Simulation summary

crystal  symmetry  system  method  remark  γ_surf [J/m2]
CsAuSe3  #15  (1 1 0) facet, t_film = 11.0 Å  LDA  doubtful: it includes the strain energy of another functional's geometry  0.28
ScZr2Ni2  #127  (1 0 0) facet, t_film = 10.9 Å  PBEsol  -  1.83
Hf2Co2In  #127  (1 0 0) facet, t_film = 3.5 Å  PET-OMat-S (machine-learned potential)  -  1.62
Pt3Au  P4/mmm  (110) surface, 3.9 Å film  PBEsol  -  2.04
BiGaO3  #14  (0 0 1) facet, t_film = 3.8 Å  HSE06  -  0.30
La4ZnAl2  #166  (10-11) facet, t_film = 8.9 Å  PBEsol  -  1.01
Ag2CuAl4  #44  (0 1 0) facet, t_film = 7.7 Å  r²SCAN  doubtful: the cells may differ in a second way, such as a distortion that only some of them made, so their differences needn't come from the stated change  1.05
KAuCl4  #14  (0 0 1) facet, t_film = 6.0 Å  r2SCAN+SOC  doubtful: it includes the strain energy of another functional's geometry  0.11
SrTcO3  #12  (1 0 0) facet, t_film = 12.2 Å  SOGGA  doubtful: it includes the strain energy of another functional's geometry  0.46
ScRh4  #87  (1 1 0) facet, t_film = 12.9 Å  rev-vdW-DF2  doubtful: it includes the strain energy of another functional's geometry  2.81
LiBaP  #194  (11-20) facet, t_film = 4.5 Å  vdW-DF3-opt2  doubtful: it includes the strain energy of another functional's geometry  0.66
MgHfAs2  R-3m  (11-20) surface, 11.4 Å film  r2SCAN+D3(BJ)  -  1.36
CdInSbSe  #160  (11-20) facet, t_film = 6.7 Å  r²SCAN  -  0.39
La2Pd2Sn  P4/mbm  (100) surface, 7.8 Å film  r²SCAN  -  1.13
Cu2SiSeTe2  #36  (0 1 0) facet, t_film = 3.5 Å  BEEF-vdW  doubtful: it includes the strain energy of another functional's geometry  0.24
ScSeS  P21  (100) surface, 14.7 Å film  r²SCAN  doubtful: differences from other cells or methods may come from unequal k-meshes, smearings or other settings  0.59
La3Ni4Ga2  #12  (0 1 0) facet, t_film = 6.3 Å  vdW-DF2  doubtful: it includes the strain energy of another functional's geometry  0.87
La2FeCoCGe2  #8  (0 1 0) facet, t_film = 10.1 Å  PBEsol  -  1.76
TaTi4C5  #87  (0 0 1) facet, t_film = 8.7 Å  MS-B86bl  doubtful: it includes the strain energy of another functional's geometry  1.64
HgZn4STe4  #160  (11-20) facet, t_film = 6.4 Å  PET-OMat-S (machine-learned potential)  -  0.16
Hf6N5  #12  (1 1 0) facet, t_film = 4.6 Å  r²SCAN  -  2.33
RbSrSb  #129  (1 0 0) facet, t_film = 14.0 Å  LAK  doubtful: it includes the strain energy of another functional's geometry  0.41
HgZnS2  R3m  (11-20) surface, 4.0 Å film  LDA  doubtful: it includes the strain energy of another functional's geometry  0.44
Y3Pt2AgIn3  #189  (10-10) facet, t_film = 20.0 Å  r²SCAN  -  1.40